Computed values

KGeIO6 [P312] by r²SCAN -> electron mass (in the ab plane) 0.55 m_e, electron mass (along c) 1.2 m_e
ordered Cd0.25Zn0.75Se [P-43m] by r²SCAN -> distance to the next valence band 0.00 eV